DFT results

formula; case; functional; remark; result
methylated a-SiO2 slab modeling SiOCH, bearing 2.8 Si-CH3 groups and 1.4 OH groups per nm²; reaction O-H* + Ir(MeCp)(chd) → O-Ir(MeCp)(chd·H)* (Ir(MeCp)(chd) = (1,3-cyclohexadiene)(methylcyclopentadienyl)iridium), cell footprint 1.45 nm²; ωB97M-V//r2SCAN+rVV10; "not checked against measurements; one patch of a glass that a learned potential made; the slab may have a lower form"; energy change of reaction from isolated reactants to adsorbed products -0.57 eV
bare Ru(0001) surface; "reaction Ru(tmm)(CO)3 → C7H5O3Ru* + H* (by C-H scission; Ru(tmm)(CO)3 = tricarbonyl(trimethylenemethane)ruthenium) at a full inhibitor layer of 1-hexene (bound by BuCHCH2 → C6H11* + ½ H2; 4.4 per nm²), less one molecule per cell,, cell footprint 1.57 nm²"; r2SCAN+rVV10; not checked against measurements; energy change of reaction from isolated reactants to adsorbed products -0.87 eV
Si0.5Ge0.5(100)-(2×1) with the dangling bond of each dimer atom saturated by one H; reaction Si-H* + Hf(NMe2)4 → Si-NMe2* + HfH(NMe2)3 (Hf(NMe2)4 = tetrakis(dimethylamido)hafnium), cell footprint 1.22 nm²; r2SCAN+rVV10; "not checked against measurements; one random arrangement of the alloy"; "energy change of reaction from isolated reactants to adsorbed products -0.07 eV; energy required to desorb the gaseous product 0.45 eV"
bare W(110) surface; "reaction AlMe2(OiPr) → AlMe(OiPr)* + Me* (AlMe2(OiPr) = isopropoxodimethylaluminium) at a full inhibitor layer of aniline (bound by aniline → C6H6N* + ½ H2; 2.7 per nm²), cell footprint 1.48 nm²"; r2SCAN+rVV10; "not checked against measurements; the inhibitors move aside, over an unknown barrier"; energy change of reaction from isolated reactants to adsorbed products -0.56 eV
wurtzite-type CoO(0001) surface with a bridging OH coverage of 5.7 nm⁻² (model of the native oxide of Co); "reaction O-H* + Ru(tmm)(CO)3 → O-Ru(CO)3(tmm·H)* (Ru(tmm)(CO)3 = tricarbonyl(trimethylenemethane)ruthenium) at a full inhibitor layer of aniline (bound by aniline + OH* → C6H6N* + H2O; 3.6 per nm²), less one molecule per cell,, cell footprint 1.40 nm²"; HSE06-D3(BJ)//r2SCAN+rVV10; "not checked against measurements; other bonds change too"; energy change of reaction from isolated reactants to adsorbed products 0.06 eV
amorphous HfO2 with 6.7 OH per nm²; "reaction O-H* + Hf(NMe2)4 → O-Hf(NMe2)3* + HNMe2 (Hf(NMe2)4 = tetrakis(dimethylamido)hafnium) at a full inhibitor layer of benzotriazole (bound by benzotriazole + OH* → C6H4N3* + H2O; 4.2 per nm²), 1.19 nm² cell"; HSE06-D3(BJ)//r2SCAN+rVV10; "not checked against measurements; a surface atom is drawn up, over an unknown barrier; one patch of a glass that a learned potential made"; "energy change of reaction from isolated reactants to adsorbed products 1.48 eV; net reaction energy with reactants and products at infinite separation 1.44 eV"
hydroxylated rutile SnO2(110) (4.7 terminal and 4.7 bridging OH per nm²); reaction O-H* + MoCl5 → O-MoCl4* + HCl, cell footprint 1.29 nm²; r2SCAN+rVV10; "not checked against measurements; other bonds change too; sensitive to the slab's thickness"; "energy change of reaction from isolated reactants to adsorbed products -1.30 eV; net reaction energy with reactants and products at infinite separation -0.99 eV; energy required to desorb the gaseous product 0.30 eV"
amorphous MoO3 with 4.1 OH per nm² (a model of molybdenum's native oxide), carrying the product of Ru(cymene)(chd) → Ru(cymene)* + chd; reaction Ru(cymene)* + H2 → RuH(cymene)* + H* (with that H on an atom that held the fragment), cell footprint 1.46 nm²; HSE06-D3(BJ)//r2SCAN+rVV10; "not checked against measurements; one patch of a glass that a learned potential made; the precursor's own reaction is doubtful"; energy change of reaction from isolated reactants to adsorbed products -0.91 eV
bare (100) face of TiN; "reaction Mo(CO)6 → Mo(CO)5* + CO* at a full inhibitor layer of trimethoxy(propyl)silane (bound by Si(nPr)(OMe)3 → SiC5H13O2* + CH3O*; 1.7 per nm²), cell footprint 1.78 nm²"; r2SCAN+rVV10; not checked against measurements; energy change of reaction from isolated reactants to adsorbed products -0.65 eV
bare Cu(111) surface; "reaction C8H17S* + H2O → OctSH + OH* at a full inhibitor layer of 1-octanethiol (bound by OctSH → C8H17S* + ½ H2; 6.1 per nm²), cell footprint 1.48 nm²"; r2SCAN+rVV10; this method missed its lab check on layers' densities and losses; "energy change of reaction from isolated reactants to adsorbed products 0.85 eV; net reaction energy with reactants and products at infinite separation 2.44 eV; reaction energy from the separated reactants to the separated products, with the surface annealed 2.23 eV; energy required to desorb the gaseous product 1.59 eV"
amorphous Al2O3 surface with an OH density of 7.2 nm⁻²; "reaction [C8H18O3P]H* + MoCl5 → [C8H18O3P]MoCl4* + HCl at a full inhibitor layer of octylphosphonic acid (bound by OctPO3H2 → OctPO3H2*; 4.5 per nm²), cell footprint 1.11 nm²"; r2SCAN+rVV10; "not checked against measurements; a chelated product may be lower; one patch of a glass that a learned potential made; the reference layer relaxed to a lower form; the slab has a lower form"; net reaction energy with reactants and products at infinite separation 1.71 eV
Si(110) surface with each topmost Si atom capped by one hydrogen atom; reaction Mo(CO)6 → Mo(CO)5* + CO, cell footprint 1.25 nm²; r2SCAN+rVV10; not checked against measurements; "energy change of reaction from isolated reactants to adsorbed products 0.55 eV; net reaction energy with reactants and products at infinite separation 0.65 eV; energy required to desorb the gaseous product 0.10 eV"